r²SCAN predicts that MnCN2 (R-3m) (remark: without LO-TO splitting) has a top optical phonon of 2057 cm⁻¹.
r²SCANh gives Ti$_{2}$In$_{2}$O$_{7}$ (No. 12) (remark: without LO-TO splitting) a top optical phonon of 894 cm⁻¹.
r²SCAN predicts that Cr$_{8}$O$_{21}$ (No. 2) (remark: without LO-TO splitting) has a top optical phonon of 1087 cm⁻¹.
HSEsol gives Tl$_{2}$SeBr$_{2}$Cl$_{4}$ (No. 87) (remark: without LO-TO splitting) a top optical phonon of 289 cm⁻¹.
HSE gives Ga$_{2}$SiTe (No. 122) (remark: without LO-TO splitting) a top optical phonon of 410 cm⁻¹.
r²SCANh predicts that ZnCu$_{2}$SiSe$_{3}$S (No. 8) (remark: without LO-TO splitting) has a top optical phonon of 468 cm⁻¹.
r²SCAN+U predicts that alpha-copper(II) orthovanadate (No. 2) (remark: without LO-TO splitting) has a top optical phonon of 916 cm⁻¹.
r²SCANh predicts that cesium pentatitanate (Cs$_{2}$Ti$_{5}$O$_{11}$) (No. 12) (remark: without LO-TO splitting) has a top optical phonon of 943 cm⁻¹.
r²SCAN predicts that TiGd$_{2}$O$_{5}$ (No. 62) (remark: without LO-TO splitting) has a top optical phonon of 852 cm⁻¹.
HSE predicts that HgTeO$_{4}$ (No. 13) (remark: without LO-TO splitting) has a top optical phonon of 804 cm⁻¹.
r²SCAN predicts that MgZn2S3 (Cmc21) (remark: without LO-TO splitting) has a top optical phonon of 355 cm⁻¹.
PBE0 predicts that ZrHfSrBaO$_{6}$ (No. 216) (remark: without LO-TO splitting) has a top optical phonon of 845 cm⁻¹.